Computed values

Hf4FePt (P4/mcc), (101) surface, 8.3 Å film by BLYP → density of states within about 0.2 eV of the Fermi level 1.097 states/eV per atom
Ru2RhNi2Al5 (P4mm, no. 99), neutral Vac_Ru (8-fold site), 40-site supercell by DFT-r2SCAN → density of states within about 0.4 eV of the Fermi level 0.379 states/eV per atom
Ti2Co (I4/mmm, no. 139), (001) face, 9.5 Å thick layer by DFT-HSE06 → density of states within about 0.2 eV of the Fermi level 0.472 states/eV per atom, spin polarisation near the Fermi level 61.19 %, largest spin moment on one atom 1.615 μB
Mo2CrS2Se4 (P3m1, no. 156), As_Se (site 2 of 4), substituted fraction x = 1/16 by DFT (LDA) (remark: doubtful: it includes the strain energy of another functional's geometry) → substitution energy 2.56 eV
YMn2B2 (I4/mmm), neutral antisite Mn on the Y sublattice, 25-atom cell, from the pure elements by DFT-r2SCAN → formation energy 2.60 eV
Cu3SbSe4 (Pmn2_1, no. 31), Te_Se (site 1 of 3), substituted fraction x = 1/16 by MS-B86bl → density of states within about 0.4 eV of the Fermi level 0.358 states/eV per atom
ScBiSb2Te6 (Cm, no. 8), neutral Vac_Sb (site 1 of 2), 30-site supercell by PBEsol0 (remark: doubtful) → net spin moment of the cell 1 μB, largest spin moment on one atom 0.122 μB
BeAs2 (P21/c) by N12-SX → theoretical widest gap near the Fermi level 1.480 eV, theoretical gap between filled and empty levels 1.480 eV
Zr6CN (P-31c, no. 163) by DFT-PBEsol → density of states within about 0.4 eV of the Fermi level 0.900 states/eV per atom
Pb8STe7 (P-1), Sn substituting for Pb (site 2 of 4), 1 in 16 by PET-OMat-S (machine-learned potential) → substitution energy 0.21 eV
Be2ZnTe3 (Cc), neutral Zn-on-Be antisite (site 1 of 2), 36-atom cell, from the pure elements by DFT-r2SCAN → formation energy -0.10 eV
ScPtSn, (10-10) film, about 8 Å thick, with Pd for the outermost Pt by DFT-PBEsol → density of states within about 0.2 eV of the Fermi level 0.864 states/eV per atom